First-principles data

DD-r2SCAN gives an antimony-on-gallium substitution (Sb_Ga) in gallium phosphide (GaP) (in its lowest form at each charge) (remark: not checked against measurements) an isotropic elastic dipole in charge state +1 with the Fermi level at the VBM (positive for lattice expansion) of 8.9 eV.

r2SCAN meta-GGA gives Be on Ga's site in zinc-blende GaSb (F-43m) (in its lowest form at each charge) (remark: not checked against measurements) an isotropic elastic dipole in charge state -1 with the Fermi level at the VBM (positive for lattice expansion) of -5.4 eV.

DFT (PBEsol) gives interstitial indium (Inᵢ) in aluminum arsenide (AlAs) (in the lowest form on its migration path) (remark: a rival form or path lies close; not checked against measurements) an isotropic elastic dipole in charge state +1 with the Fermi level at the VBM (positive for lattice expansion) of 10.7 eV.

RPBE predicts that interstitial helium (Heᵢ) in nickel (Ni) (in the lowest form on its migration path) (remark: this method missed its lab check) has an isotropic elastic dipole (positive for lattice expansion) of 10.2 eV.

r2SCAN meta-GGA predicts that a palladium-on-gallium substitution (Pd_Ga) in gallium arsenide (GaAs) (in its lowest form at each charge) (remark: the spin is unsure) has a diagonal component of the isotropic elastic dipole tensor, P_11 = P_22 = P_33 (charge state 0, positive for lattice expansion) of 0.2 eV.

DFT (PBEsol) gives a silver-on-tantalum substitution (Ag_Ta) in rock salt tantalum carbide (remark: not checked against measurements) an isotropic elastic dipole (positive for lattice expansion) of 6.8 eV.

DFT (PBEsol) gives a substitutional hafnium dopant (Hf_Nb) in niobium (Nb) (remark: a doubtful electronic state; this method missed its lab check) an isotropic elastic dipole (positive for lattice expansion) of 3.9 eV.

DD-r2SCAN gives an iron-on-zinc substitution (Fe_Zn) in zinc selenide (ZnSe) (in its lowest form at each charge) (remark: not checked against measurements) a diagonal component of the isotropic elastic dipole tensor, P_11 = P_22 = P_33 (charge state 0, positive for lattice expansion) of 0.9 eV.

HSE06 hybrid DFT gives interstitial cobalt (Coᵢ) in sphalerite (zinc sulfide) (in the lowest form on its migration path) (remark: not checked against measurements) an isotropic elastic dipole in charge state +1 with the Fermi level at the VBM (positive for lattice expansion) of 3.9 eV.

DD-r2SCAN gives a germanium-on-zinc substitution (Ge_Zn) in zinc telluride (ZnTe) (in its lowest form at each charge) (remark: not checked against measurements) an isotropic elastic dipole in charge state +1 with the Fermi level at the VBM (positive for lattice expansion) of 4.6 eV.